Computed values

HSE12 predicts that Ti5TaIr2 in P-4m2 has a density of states within about 0.4 eV of the Fermi energy of 0.572 states/eV per atom.

HSE06 predicts that a lead substitutional on magnesium (site 4 of 4) in Ag4Mg7Ca3 in No. 12 (1 of 21 replaced) has a density of states within about 0.4 eV of the Fermi energy of 0.438 states/eV per atom.

r²SCAN predicts that a lutetium substitutional on tantalum in TaSi2 in No. 153 (1 of 9 replaced) has a density of states within about 0.4 eV of the Fermi energy of 0.252 states/eV per atom.

PBEsol gives a europium substitutional on strontium in Ag2CaSr2 in No. 127 (1 of 12 replaced) a density of states within about 0.4 eV of the Fermi energy of 0.808 states/eV per atom, a spin polarization around the Fermi energy of 20.30 %, a net magnetic moment of the simulation cell (spin only) of 7.249 μ_B and a largest single-site spin moment (m_max) of 6.896 μ_B.

PBEsol gives neutral aluminum on the nickel site (4-fold site) in Al2Ni2Y in No. 139 (30 atoms/cell) a density of states within about 0.4 eV of the Fermi energy of 0.683 states/eV per atom.

PBEsol predicts that DyLiSe2 in No. 166 has a density of states within about 0.4 eV of the Fermi energy of 1.165 states/eV per atom, a spin polarization around the Fermi energy of -94.54 % and a largest single-site spin moment (m_max) of 4.799 μ_B.

r²SCAN gives Pt2Cu5Ge in Pbam a density of states within about 0.4 eV of the Fermi energy of 0.315 states/eV per atom.

r²SCAN gives an antimony substitutional on tungsten in Al12W in No. 204 (1 of 4 replaced) a density of states within about 0.4 eV of the Fermi energy of 0.310 states/eV per atom.

HSE06+D3(BJ) predicts that Ta3MoS6Se2 in Imm2 has a density of states within about 0.4 eV of the Fermi energy of 0.407 states/eV per atom.

r2SCAN+D3(BJ) gives a neutral zirconium-site vacancy in TiZrSe2Te2 in No. 156 (24 atoms/cell) a density of states within about 0.4 eV of the Fermi energy of 0.310 states/eV per atom.

LDA gives a mercury substitutional on gallium in GaIr7 in No. 225 (1 of 4 replaced) (remark: doubtful) a density of states within about 0.4 eV of the Fermi energy of 0.806 states/eV per atom.

OFR2 gives Bi3Sb5P6Se2 in No. 8 a density of states within about 0.4 eV of the Fermi energy of 0.353 states/eV per atom.

HISS predicts that a neutral germanium-site vacancy (next to 1 Ge, 3 Pd and 5 Zr) in PdZr2Ge2 in No. 12 (30 atoms/cell) has a density of states within about 0.4 eV of the Fermi energy of 0.363 states/eV per atom.

optB88-vdW gives Pd2RuMg3Ge3 in No. 189 a density of states within about 0.4 eV of the Fermi energy of 0.440 states/eV per atom.

r²SCAN gives Fe substituting for Co in CoTe in P4/nmm (1 in 16) a density of states within about 0.4 eV of the Fermi energy of 0.714 states/eV per atom, a spin polarization around the Fermi energy of -19.34 %, a net magnetic moment of the simulation cell (spin only) of 30.2 μ_B and a largest single-site spin moment (m_max) of 3.015 μ_B.

PBEsol gives SnSi3CGe3 in No. 25 a density of states within about 0.4 eV of the Fermi energy of 0.199 states/eV per atom.

LAK gives rock-salt InAs in Fm-3m a density of states within about 0.4 eV of the Fermi energy of 0.510 states/eV per atom.

HSE06 gives a neutral Ag vacancy (site 1 of 2) in AgSbTe2 in P-3m1 (36-atom cell) a density of states within about 0.4 eV of the Fermi energy of 0.432 states/eV per atom.

r²SCAN predicts that a chromium substitutional on iron in FeScGe in No. 129 (1 of 8 replaced) has a density of states within about 0.4 eV of the Fermi energy of 0.595 states/eV per atom, a spin polarization around the Fermi energy of -15.84 %, a net magnetic moment of the simulation cell (spin only) of 23.1 μ_B and a largest single-site spin moment (m_max) of 2.900 μ_B.

HSE06 predicts that a phosphorus substitutional on antimony in SnVHf10Sb4 in No. 5 (1 of 8 replaced) has a density of states within about 0.4 eV of the Fermi energy of 0.571 states/eV per atom.

PBEsol gives Co substituting for Pt (site 1 of 3) in Y2Pt4Al3Sn in C222 (1 in 12) a density of states within about 0.4 eV of the Fermi energy of 0.497 states/eV per atom.

HSE06 predicts that a boron substitutional on nickel in NiPt2Co3Fe2 in No. 5 (1 of 4 replaced) (remark: doubtful: the cells may be in different spin or electronic states, so their differences needn't come from the stated change) has a density of states within about 0.4 eV of the Fermi energy of 0.364 states/eV per atom, a spin polarization around the Fermi energy of -44.57 %, a net magnetic moment of the simulation cell (spin only) of 52.88 μ_B and a largest single-site spin moment (m_max) of 3.382 μ_B.

PBEsol predicts that an yttrium substitutional on lanthanum (13-fold site) in CoLa6Te2 in No. 157 (1 of 18 replaced) has a density of states within about 0.4 eV of the Fermi energy of 1.013 states/eV per atom.

r2SCAN+SOC predicts that WTa4C2N3 in No. 8 has a density of states within about 0.4 eV of the Fermi energy of 0.320 states/eV per atom.